Calculated properties

InTiS2 [R-3m] by DFT-r2SCAN -> D_calc 4.38 g/cc, energy above the lowest-energy combination of other phases 18 meV atom⁻¹, DOS at EF 0.53 per eV per atom
SrCaPd [Pnma, orthorhombic] by DFT-r2SCAN -> magnetic moment 0.00 μB per atom